Simulation summary

When MoRu (space group P-6m2) is calculated with PBEsol, the atomic volume is 14.3 Å³ per atom.
When ordered Sn0.1Si0.4Ge0.5 (space group I-4) is calculated with GFN1-xTB (tight binding), the atomic volume is 23.8 Å³ per atom.